r2SCAN+rVV10 shifted to the HSE06 gap run on Rb₂LaPuSe₄ [P2/m] finished: calculated absorption onset energy minus bandgap = 0.31 eV, energy at which direct absorption first reaches 10 per micrometre = 2.56 eV, α_direct at λ = 589 nm = 0.00 per μm, η_max of an ideal 0.5 μm thick solar cell (direct transitions only) = 12.2 %
r2SCAN shifted to the HSE06 gap run on PuMg₂H₇ [P4₁2₁2] finished: calculated absorption onset energy minus bandgap = 0.00 eV, energy at which direct absorption first reaches 10 per micrometre = 2.35 eV, α_direct at λ = 589 nm = 0.00 per μm, η_max of an ideal 0.5 μm thick solar cell (direct transitions only) = 17.5 %